{"compound": "CuVO3", "space_group": "Cm", "system": "(010)-oriented surface, 9.4 Å thick film", "method": "HSE", "electron affinity [eV]": 4.61}
{"compound": "Mo5Sn", "space_group": "Cmmm", "method": "r²SCAN", "D(E) averaged from about 0.4 eV below to about 0.4 eV above EF [states/eV per atom]": 0.810}
{"compound": "ZrNi4P2", "space_group": "P42/mnm", "system": "W atom occupying a Zr lattice site, sublattice concentration 1/4", "method": "HSE", "D(E) averaged from about 0.4 eV below to about 0.4 eV above EF [states/eV per atom]": 0.452}
{"compound": "Fe3Si4", "space_group": "C2/m", "system": "(001)-oriented surface, 13.3 Å thick film", "method": "r²SCAN", "D(E) averaged from about 0.2 eV below to about 0.2 eV above EF [states/eV per atom]": 0.462, "spin polarisation near the Fermi level [%]": -20.01, "largest atomic spin magnetic moment [Bohr magnetons]": 2.115}
{"compound": "BaPtAl2", "space_group": "Cmcm", "system": "neutral Ba vacancy, 32-atom host supercell, chemical potentials taken from the elemental phases", "method": "MS-B86bl", "remark": "doubtful: it includes the strain energy of another functional's geometry", "E_form [eV]": 2.40}
{"compound": "In4Ga3AlSe8", "space_group": "P-42m", "system": "neutral Se vacancy (next to 2 Ga), 32-atom cell, from the pure elements", "method": "r²SCAN", "E_form [eV]": 2.22}
{"compound": "Nb2VMo", "space_group": "F-43m", "system": "(110)-oriented surface, 6.7 Å thick film", "method": "HSEsol", "D(E) averaged from about 0.2 eV below to about 0.2 eV above EF [states/eV per atom]": 0.886}
{"compound": "Sc3Ru2Al", "space_group": "P4/mmm", "system": "(110) surface, 6.9 Å film", "method": "HSE", "work function [eV]": 4.17}
{"compound": "Zn2Ge2AsSb3", "space_group": "C2", "method": "PET-OMat-S (machine-learned potential)", "formation enthalpy [eV/atom]": -0.03}
{"compound": "MoIr5", "space_group": "Amm2", "method": "r²SCAN", "V/N [Å³/atom]": 14.4}
{"compound": "KAcSeTe", "space_group": "R3m", "system": "(11-20) surface, 9.3 Å film", "method": "GGA-PBEsol", "ionization energy [eV]": 4.40}
{"compound": "Sr2Ag3In4Sn", "space_group": "P-4m2", "system": "neutral Sn-on-In antisite (site 1 of 3), supercell size: 30 atoms", "method": "HSE", "D(E) averaged from about 0.4 eV below to about 0.4 eV above EF [states/eV per atom]": 0.332}